Crystal	Space group	Case	Method	Remark	Result	experiment
intermetallic FeCo₃(112̄0) slab	R3̄m	7.4 Å thick film	HISS	-	calculated E_gap 0.00 eV	-
double perovskite La₂NiTiO₆(010) slab	-	11.1 Å thick film	WC	-	electron affinity χ 4.09 eV	-
BaSb₂B₂O₇	R32	-	DD-RSH-CAM	-	calculated E_gap 4.46 eV	-
TiSnPt₂Se₈ (titanium tin platinum selenide)	-	vanadium atom occupying a Pt lattice site (site 1 of 2) in a sheet, 1/6 substitution	DFT-r2SCAN	-	total spin magnetic moment of the cell 1 μB; maximum spin magnetic moment on a single atom 1.214 μB	-
ScTeI	Pmmn	nanosheet, 3-layer slab	PET-MAD-S 1.6+D3(BJ) (machine-learned potential)	-	cleavage energy E_cl 0.25 J m⁻²	-
Zn4AlIn3N4O4	P1	-	DFT-PBEsol	-	cell volume per atom 13.0 Å³/atom	-
intermetallic RhPd₅	P4/mmm	-	r²SCAN+D3(BJ)-ATM	-	cell volume per atom 14.6 Å³/atom	-
high-pressure clinoenstatite (MgSiO₃)	C2/c	Cr(Si), 1/8 substitution	HSE12	-	calculated largest eigenvalue gap in the neighborhood of the Fermi level 4.789 eV; calculated occupied-unoccupied gap 4.789 eV; total spin magnetic moment of the cell 2 μB; maximum spin magnetic moment on a single atom 1.612 μB	undoped MgSiO3 (enstatite, Pbca): band gap = 8.8 eV (300 K, normal-incidence specular reflectance)
2H-BaNiO₃(112̄0) slab	P6₃/mmc	5.6 Å thick film	DFT-PBEsol	-	E_surf 0.86 J m⁻²	-
Ti5CrN6	C2/m	(010) surface, 13.3 Å film	BLYP	not the ground state	density of electronic states g(E) within roughly 0.2 eV on either side of the Fermi level 0.481 states/eV per atom; spin polarization P close to the Fermi level 11.56 %; maximum spin magnetic moment on a single atom 2.092 μB	-
intermetallic Mg₆In₂Ga	P6̄2m	Cᵢ×, relative to the pure elements, supercell of 27 atoms	LAK	doubtful: it includes the strain energy of another functional's geometry	defect formation energy 2.11 eV	-
intermetallic Mn₃Co₇Pt₂	Pm	-	DFT-PBEsol	doubtful	density of electronic states g(E) within roughly 0.4 eV on either side of the Fermi level 1.354 states/eV per atom; spin polarization P close to the Fermi level 47.95 %; maximum spin magnetic moment on a single atom 2.758 μB	-